a-SiO_x with x = 1.5 (simulation cell: Si$_{44}$O$_{66}$), one He atom; r2SCAN on r2SCAN+rVV10 geometries (remark: not checked against measurements; the glass is a bond-switching model); permeation energy barrier ΔE$_{perm}$ (top of the easiest pathway through the glass, with the free gas as zero), median value for 5 cells 0.22 eV; median E$_a$ for diffusion (highest transition state on the easiest route through the glass vs. the most stable site, n = 5 cells) 0.22 eV
glassy Al$_3$O$_3$N, one N2 molecule, at one cell's bottleneck, in a ring of 6 Al and 6 O atoms, centred 0.77 Å from the nearest atom of the undisturbed glass, closest contact N to Al 1.92 Å; PBE0-D3(BJ) on r2SCAN+rVV10 geometries (remark: not checked against measurements; a learned potential made the glass; bonds of the glass change; for the intact gas, which may also react with the glass; a lower path may be missing); activation energy for permeation, from the gas phase to the top of the easiest path through the glass 5.03 eV; migration barrier from the lowest-energy site to the highest saddle point on the most favorable path through the glass 3.97 eV
glassy InGaZnO$_4$, one Kr atom, at the bottleneck of one simulation cell, centered 1.62 Å from the nearest atom of the unperturbed glass, shortest guest–host contact Kr···Zn 2.59 Å; PBE0-D3(BJ) on r2SCAN+rVV10 geometries (remark: not checked against measurements; a learned potential made the glass; bonds of the glass change; a lower path may be missing); activation energy for permeation, from the gas phase to the top of the easiest path through the glass 4.42 eV; migration barrier from the lowest-energy site to the highest saddle point on the most favorable path through the glass 2.57 eV
amorphous Si$_{52}$N$_{56}$H$_{16}$ (a model of Si-rich SiN:H at 13 at.% H concentration), one Ar atom, at one cell's bottleneck, in a ring of 6 Si and 4 N atoms, centred 1.04 Å from the nearest atom of the undisturbed glass, closest contact Ar to Si 2.35 Å; r2SCAN on r2SCAN+rVV10 geometries (remark: not checked against measurements; the glass is a bond-switching model; bonds of the glass change); activation energy for permeation, from the gas phase to the top of the easiest path through the glass 7.69 eV; migration barrier from the lowest-energy site to the highest saddle point on the most favorable path through the glass 7.62 eV
glassy ZrSiO$_4$, one Ar atom, at one cell's bottleneck, in a ring of 2 Zr, 3 Si and 5 O atoms, centred 1.68 Å from the nearest atom of the undisturbed glass, closest contact Ar to O 2.59 Å; r2SCAN on r2SCAN+rVV10 geometries (remark: not checked against measurements; a learned potential made the glass; bonds of the glass change); activation energy for permeation, from the gas phase to the top of the easiest path through the glass 2.86 eV; migration barrier from the lowest-energy site to the highest saddle point on the most favorable path through the glass 2.31 eV
glassy GeS$_2$, one CO molecule, at the bottleneck of one simulation cell, centered 2.46 Å from the nearest atom of the unperturbed glass, shortest guest–host contact O···S 3.00 Å; rev-vdW-DF2 on r2SCAN+rVV10 geometries (remark: not checked against measurements; a learned potential made the glass); activation energy for permeation, from the gas phase to the top of the easiest path through the glass 0.41 eV; migration barrier from the lowest-energy site to the highest saddle point on the most favorable path through the glass 0.53 eV
glassy MgAl$_2$O$_4$, one H2 molecule, at one cell's bottleneck, in a ring of 2 Al, 2 Mg and 4 O atoms, centred 1.18 Å from the nearest atom of the undisturbed glass, closest contact H to Mg 1.86 Å; r2SCAN+rVV10 (remark: not checked against measurements; a learned potential made the glass; bonds of the glass change); activation energy for permeation, from the gas phase to the top of the easiest path through the glass 1.54 eV; migration barrier from the lowest-energy site to the highest saddle point on the most favorable path through the glass 1.41 eV; ZPE-corrected minus uncorrected permeation barrier 0.22 eV
a-SiO_x with x = 1.75 (simulation cell: Si$_{40}$O$_{70}$), one NH3 molecule, at one cell's bottleneck, in a ring of 10 Si and 9 O atoms, centred 1.86 Å from the nearest atom of the undisturbed glass, closest contact H to O 2.09 Å; PBE0-D3(BJ) on r2SCAN+rVV10 geometries (remark: not checked against measurements; the glass is a bond-switching model; a lower path may be missing); activation energy for permeation, from the gas phase to the top of the easiest path through the glass 0.56 eV; migration barrier from the lowest-energy site to the highest saddle point on the most favorable path through the glass 1.29 eV